First-principles data

gas-phase reaction Si(NMe2)2(OiPr)2 → Si(NMe2)(OiPr)2 + NMe2 | CCSD(T)//PBE0-D3(BJ) (remark: not checked against measurements) | BDE at 298 K: 433.9 kJ/mol
an O vacancy near the interface of amorphous HfO2 on amorphous SiO2, 1.2 Å into the amorphous HfO2 from interface 1, total charge +2, reaction: H in the O vacancy + H on a nearby anion → the vacancy + H2 | r2SCAN + transition-state theory with a kT/h prefactor (remark: one path at one site in one model; an end point may not be fully relaxed; may include a change elsewhere in the stack; not checked against measurements) | log10 of the ZPE-corrected reverse rate constant in s⁻¹ at 125 °C: 2.8 | log10 of the ZPE-corrected reverse rate constant in s⁻¹ at 400 °C: 7.2
the reaction CH3NH2* → CH3NH* + H* on Ni(111) | RPBE//rev-vdW-DF2 (remark: not checked against measurements) | ΔrE for separately adsorbed species: 0.25 eV
hexagonal Laves phase ReBe₂ | r²SCAN (remark: not checked against measurements) | λe-ph: 0.471 | transport e-ph coupling strength in the a direction, λtr,a: 0.468 | transport electron-phonon coupling constant λtr along c: 0.481 | ω_log: 25.0 meV
L12 NbRh₃ | RPBE (remark: not checked against measurements) | λe-ph: 0.261 | transport electron-phonon coupling constant λtr: 0.262 | ω_log: 19.8 meV
Al₀.₆₇Sc₀.₃₃N:Be (rock salt, 6.25 cation% Be, 2.08% of N sites vacant for charge compensation), fully relaxed, single Al₂₉Sc₁₆Be₃N₄₇ SQS | r2SCAN+rVV10 | N effective coordination number: 5.4 | average bond length of N: 2.065 angstrom
intermediate in the aqueous cleavage of the Si-O bond of Si(OH)3-OSi(OH)3 (a cluster model of SiO2) by water (helped by H2PO4⁻), 3 further explicit waters, etchant at 1 mol/L, associative path; at this point: adduct | ωB97M-V/SMD//B3LYP-D4 | Si-O WBO (bond to leaving group): 0.48 | IAO charge on the central Si atom: 1.87 e | IAO-derived partial atomic charge on the O being displaced: -1.00 e
β-NiAl, zinc-on-aluminum substitution | RPBE (remark: not checked against measurements) | relaxation volume ΔV_rel: 0.2 Å3 | formation energy sensitivity to equibiaxial tensile strain in the (001) plane, ∂E_form/∂ε: -1 meV/% | strain derivative of the defect formation energy under uniaxial tension along [100]: 0 meV/%
CuAu-I Ga₀.₅Al₀.₅As, titanium-on-aluminum substitution, chemically ordered alloy | G0W0 from r2SCAN + r2SCAN relaxation energies (remark: less sure for a partly filled d or f shell; not converged with the cell's size; not checked against measurements) | transition level ε(0/+) measured from the VBM: 0.97 eV
HN(CH₃)₂ adsorbed on δ-Ni₂Si(100) (b < a < c setting) with Ni termination | detailed balance with unit sticking on RPBE//rev-vdW-DF2 (remark: the same calculation in rev-vdW-DF2 missed its lab check on binding energies) | log10 of the thermal desorption rate constant k_des in s⁻¹ at 200 °C: 9.6 | log10 of the thermal desorption rate constant k_des in s⁻¹ at 300 °C: 10.8 | log10 of the thermal desorption rate constant k_des in s⁻¹ at 400 °C: 11.6
reaction Ru(CH3C(CH2)C(CH2)CH2)* → Ru* + CH3C(CH2)C(CH2)CH2* on Ru/Si-terminated CsCl-type RuSi(110) | RPBE//rev-vdW-DF2 (remark: this method puts whole depositions too far uphill) | ΔrE for separately adsorbed species: 1.49 eV
pristine ruthenium (0001) substrate, surface Ru atom (bonded to 9 Ru, and to 2 C of the adsorbate; 0.1 Å above the adsorbate-free surface's top heavy atom) beside intact adsorbed C2H4, 0.99 nm⁻² coverage | r2SCAN on r2SCAN+rVV10 geometries | ground-state partial charge on Ru from Bader analysis: 0.11 e | Bader atomic charge q(Ru) in the core-hole final state, hole charge counted: -0.18 e